First-principles data

Compound  Case  Theory  Remark  Initial-state O 1s binding-energy shift (relative to its element's mean in the defect-free film) [eV]  Initial-state O 1s binding-energy shift (relative to the same atom without the defect) [eV]
a-InGaZnO4 at a low density of 4.75 g/cm³  O atom (neighbours Zn at 1.92 Å (which has 4 O), In at 2.00 Å (4 O), In at 2.08 Å (5 O); 2.39 Å from the defect) at an O vacancy (charge +2; the missing O was bonded to 3 In; nearest metals In at 2.4 Å, In at 2.6 Å, In at 2.9 Å, Zn at 3.1 Å and In at 4.0 Å)  r²SCAN  not checked against measurements; a learned potential made the glass; without the cell's charged background, about 0.2 eV higher per unit of positive charge; with the core hole its sign may differ  0.52  1.03
amorphous 2:1:1 indium-gallium-zinc oxide  O atom (bonded to 2 In and 2 Zn; 2.64 Å from the defect) at an O vacancy holding one H (charge +1; as H on metal; the missing O was bonded to 2 In, 1 Ga and 1 Zn; nearest metals In at 2.1 Å, Zn at 2.2 Å, In at 2.2 Å, Ga at 2.5 Å and Zn at 3.0 Å)  r²SCAN  not checked against measurements; a learned potential made the glass; without the cell's charged background, about 0.2 eV higher per unit of positive charge; with the core hole its sign may differ  -0.46  0.19
amorphous In-Zn oxide (In:Zn = 1:1)  O atom (bonded to 4 In; 3.71 Å from the defect) at an O vacancy holding one H (charge +1; as H on metal; the missing O was bonded to 3 In and 1 Zn; nearest metals Zn at 2.0 Å, In at 2.2 Å, In at 2.2 Å, In at 2.7 Å and Zn at 3.3 Å)  r²SCAN  not checked against measurements; a learned potential made the glass; without the cell's charged background, about 0.2 eV higher per unit of positive charge; with the core hole its sign may differ  -0.05  0.04
amorphous Ga-Zn oxide (Ga:Zn = 5:1)  O atom (bonded to 3 Ga; 3.97 Å from the defect) at interstitial H (charge -1; as H on metal; nearest metals Ga at 1.6 Å, Ga at 2.1 Å, Ga at 3.0 Å, Ga at 3.1 Å and Zn at 3.3 Å)  r²SCAN  not checked against measurements; a learned potential made the glass; usually not the lowest form at this charge; includes a lasting rearrangement of the glass; without the cell's charged background, about 0.2 eV higher per unit of positive charge; with the core hole its sign may differ  -0.14  -0.28
amorphous In-Ga-Zn oxide (In:Ga:Zn = 4:2:3)  O atom (bonded to 1 In and 2 Zn; 2.22 Å from the defect) at an O vacancy (charge +2; the missing O was bonded to 2 In and 2 Ga; nearest metals Ga at 2.3 Å, In at 2.3 Å, Ga at 2.6 Å, In at 2.6 Å and In at 3.4 Å)  r²SCAN  not checked against measurements; a learned potential made the glass; without the cell's charged background, about 0.2 eV higher per unit of positive charge; with the core hole its sign may differ  -0.23  0.36
amorphous In-Zn mixed oxide with a molar In-to-Zn ratio of 1:2  O atom (bonded to 1 In and 3 Zn; 3.48 Å from the defect) at interstitial H (charge -1; as a hydroxyl; nearest metals Zn at 2.5 Å, Zn at 2.5 Å, In at 2.5 Å, Zn at 2.6 Å and Zn at 2.8 Å)  r²SCAN  not checked against measurements; a learned potential made the glass; metals trap two of the electrons, and in HSE06 such forms are almost never as stable as charge +1; without the cell's charged background, about 0.2 eV higher per unit of positive charge; with the core hole its sign may differ  -0.01  0.14
amorphous In-Zn oxide (In:Zn = 5:1)  O atom (bonded to 3 In; 3.45 Å from the defect) at an O vacancy holding one H (charge +1; as H on metal; the missing O was bonded to 4 In; nearest metals In at 2.0 Å, In at 2.2 Å, In at 2.8 Å, In at 3.0 Å and In at 3.6 Å)  r²SCAN  not checked against measurements; a learned potential made the glass; without the cell's charged background, about 0.2 eV higher per unit of positive charge; with the core hole its sign may differ  -0.04  0.08
amorphous 5:1:6 indium-gallium-zinc oxide  O atom (bonded to 1 In and 3 Zn; to 4 Zn without the defect; 2.62 Å from the defect) at interstitial H (charge -1; as H on metal; nearest metals Zn at 1.7 Å, Zn at 1.7 Å, Zn at 1.8 Å, In at 2.9 Å and Zn at 3.3 Å)  r²SCAN  not checked against measurements; a learned potential made the glass; usually not the lowest form at this charge; includes a lasting rearrangement of the glass; without the cell's charged background, about 0.2 eV higher per unit of positive charge; with the core hole its sign may differ  -0.24  -0.28